* ordered ZnS<sub>0.5</sub>Te<sub>0.5</sub> (R3m), +0.75% uniaxial deformation along [0001]: Stillinger-Weber (force field) atomic volume 24.4 Å³/atom
* ordered Ga<sub>0.5</sub>Al<sub>0.5</sub>As<sub>0.5</sub>Sb<sub>0.5</sub> (R3m), (10-10)-plane biaxial strain: +2%, cell clamped out of plane: PBE strain energy 8.419 meV per atom, average in-plane stress (σ<sub>xx</sub> + σ<sub>yy</sub>)/2 (tensile > 0) 2.400 GPa
* rubidium lanthanum tin oxide (RbLaSn<sub>2</sub>O<sub>6</sub>) (P4/mmm): revPBE computed energy gap 1.45 eV
* ordered Hf<sub>0.5</sub>Zr<sub>0.5</sub>GeO<sub>4</sub> (Pmm2): HSE06@PBE computed E<sub>g</sub>^dir 2.426 eV
* tantalum tungsten sulfide (TaWS<sub>4</sub>) (P-6m2): rev-vdW-DF2 atomic volume 18.6 Å³/atom
* calcium zirconium arsenide (CaZrAs<sub>2</sub>) (R-3m): TPSS density of states within about 0.2 eV of the Fermi energy 0.163 states/eV per atom, average Fermi velocity 5.917 10⁵ m/s
* ordered WNbGe<sub>0.5</sub>Si<sub>3.5</sub> (Pm): PBEsol formation enthalpy -0.47 eV/atom
* CoPt<sub>3</sub>Al<sub>6</sub> intermetallic (P3m1), (0001) in-plane biaxial strain of +1.6%: SevenNet-0 (machine-learned potential) atomic volume 16.0 Å³/atom
* AlBN<sub>2</sub> (P-3m1): PBE+D3(BJ) computed energy gap 2.13 eV
* hexagonal lanthanum sesquioxide (P-3m1), +2% strain along [1-100], no Poisson relaxation: r2SCAN+D3(BJ)-ATM (remark: doubtful) harmonic mean of the directional hole effective masses 1.918 m_0
* Ta2VSi6 (C222): r2SCAN+rVV10 (remark: doubtful: it includes the strain energy of another functional's geometry) formation enthalpy -0.46 eV/atom
* Fe7Pt8Ni (Cmmm): AM05 density of states within about 0.4 eV of the Fermi energy 0.865 states/eV per atom, near-E<sub>F</sub> spin polarization -35.78 %, maximum site-projected spin moment 2.942 Bohr magnetons
* Sr2OI2 (Cmmm): revPBE average electron effective mass 0.67 m_0
* ordered Ta<sub>0.5</sub>Nb<sub>0.5</sub>P (Pmm2), -1% uniaxial deformation along [100]: PBEsol largest P–ligand distance in the first coordination shell 2.523 Å, average lateral strain 0.266 %
* ordered In<sub>0.5</sub>Ga<sub>0.5</sub>N (P-6m2): PBEsol atomic volume 13.1 Å³/atom
* ruthenium manganese oxide (RuMnO<sub>4</sub>) (Cmmm): PW91 (remark: doubtful) magnetic moment 0.24 Bohr magnetons per atom